Calculated properties

Calculations on the (331) surface of half-Heusler ScPdBi [F-43m] with r2SCAN (remark: may be polar) yield a γ_surf of 1.27 J m⁻².
Calculations on tellurium dioxide (TeO2) [Ima2] with HSE06, of the electrons alone, at long wavelengths yield an optical anisotropy Δn of 0.364 and a refractive index (RI) of 2.021. In experiments on TeO2 (P41212), the refractive index is 2.37 (single crystal). In experiments on TeO2 (tellurite, Pbca), the size of the birefringence is 0.35 (single crystal, at 671 nm).